{"formula": "amorphous Sn65Ga35 oxide", "xc": "r2SCAN+rVV10", "remark": "a learned potential made the glass", "electronic dielectric constant": 4.13, "static dielectric constant ε_0": 14.7}
{"formula": "amorphous Si85Ti15 oxide", "xc": "r2SCAN+rVV10", "remark": "a learned potential made the glass", "electronic dielectric constant": 2.38, "static dielectric constant ε_0": 4.66}
{"formula": "amorphous hafnium silicon aluminum oxynitride (Hf0.74Si0.19Al0.07O0.824N0.761)", "xc": "r2SCAN+rVV10", "remark": "a learned potential made the glass", "electronic dielectric constant": 5.21, "static dielectric constant ε_0": 19.3}
{"formula": "amorphous In37Hf25Ga20Zn18 oxide", "xc": "r2SCAN+rVV10", "remark": "a learned potential made the glass", "electronic dielectric constant": 4.15, "static dielectric constant ε_0": 17.1}
{"formula": "amorphous Si61Y39 oxynitride with 27% N", "xc": "r2SCAN+rVV10", "remark": "a learned potential made the glass", "electronic dielectric constant": 3.40, "static dielectric constant ε_0": 10.8}
{"formula": "amorphous Si0.52B0.3Ca0.1La0.08O1.71", "xc": "r2SCAN+rVV10", "remark": "a learned potential made the glass", "electronic dielectric constant": 2.40, "static dielectric constant ε_0": 5.97}
{"formula": "amorphous Sn80Si12Zn8 oxide", "xc": "r2SCAN+rVV10", "remark": "a learned potential made the glass", "electronic dielectric constant": 4.05, "static dielectric constant ε_0": 14.9}
{"formula": "amorphous Ta0.73La0.27O2.23", "xc": "r2SCAN+rVV10", "remark": "a learned potential made the glass", "electronic dielectric constant": 4.12, "static dielectric constant ε_0": 19.1}
{"formula": "amorphous Si0.54Na0.3B0.16O1.47", "xc": "r2SCAN+rVV10", "remark": "a learned potential made the glass", "electronic dielectric constant": 2.20, "static dielectric constant ε_0": 5.25}
{"formula": "amorphous Hf50Si23Lu16Al11 oxide", "xc": "r2SCAN+rVV10", "remark": "a learned potential made the glass", "electronic dielectric constant": 3.49, "static dielectric constant ε_0": 12.8}
{"formula": "amorphous Zr0.54Hf0.27Al0.19O1.91", "xc": "r2SCAN+rVV10", "remark": "a learned potential made the glass", "electronic dielectric constant": 4.35, "static dielectric constant ε_0": 20.4}
{"formula": "amorphous In2O3-Ga2O3-SiO2 (18.2 mol% SiO2 and 17.3 mol% Ga2O3, balance In2O3)", "xc": "r2SCAN+rVV10", "remark": "a learned potential made the glass", "electronic dielectric constant": 4.11, "static dielectric constant ε_0": 14.1}
{"formula": "amorphous Ta0.36Bi0.14Te0.5O2.11", "xc": "r2SCAN+rVV10", "remark": "a learned potential made the glass", "electronic dielectric constant": 4.64, "static dielectric constant ε_0": 25.4}
{"formula": "amorphous Hf0.9La0.1Ox", "xc": "r2SCAN+rVV10", "remark": "a learned potential made the glass", "electronic dielectric constant": 4.35, "static dielectric constant ε_0": 20.6}
{"formula": "amorphous indium zinc oxide (Zn/(In+Zn) = 0.15)", "xc": "r2SCAN+rVV10", "remark": "a learned potential made the glass", "electronic dielectric constant": 4.53, "static dielectric constant ε_0": 15.2}
{"formula": "amorphous silicon zirconium oxynitride (Si0.86Zr0.14O0.687N0.875)", "xc": "r2SCAN+rVV10", "remark": "a learned potential made the glass", "electronic dielectric constant": 3.64, "static dielectric constant ε_0": 8.21}
{"formula": "amorphous Te0.5Ge0.26Se0.24", "xc": "r2SCAN+rVV10", "remark": "a learned potential made the glass", "electronic dielectric constant": 12.0, "static dielectric constant ε_0": 20.7}
{"formula": "amorphous Se0.61Sb0.32Ge0.07", "xc": "r2SCAN+rVV10", "remark": "a learned potential made the glass", "electronic dielectric constant": 9.62, "static dielectric constant ε_0": 24.2}
{"formula": "amorphous Zr0.36Al0.26La0.26Ti0.12O1.74", "xc": "r2SCAN+rVV10", "remark": "a learned potential made the glass", "electronic dielectric constant": 4.14, "static dielectric constant ε_0": 20.0}
{"formula": "amorphous Sn58In24Mg18 oxide", "xc": "r2SCAN+rVV10", "remark": "a learned potential made the glass", "electronic dielectric constant": 4.14, "static dielectric constant ε_0": 14.7}
{"formula": "amorphous Al0.5Sc0.5Ox", "xc": "r2SCAN+rVV10", "remark": "a learned potential made the glass", "electronic dielectric constant": 3.55, "static dielectric constant ε_0": 13.7}
{"formula": "amorphous Hf0.71Al0.29O1.86", "xc": "r2SCAN+rVV10", "remark": "a learned potential made the glass", "electronic dielectric constant": 4.03, "static dielectric constant ε_0": 17.0}
{"formula": "amorphous Hf0.89Y0.11Ox", "xc": "r2SCAN+rVV10", "remark": "a learned potential made the glass", "electronic dielectric constant": 4.39, "static dielectric constant ε_0": 20.9}
{"formula": "amorphous Ta64Si30Te6 oxide", "xc": "r2SCAN+rVV10", "remark": "a learned potential made the glass", "electronic dielectric constant": 3.57, "static dielectric constant ε_0": 13.2}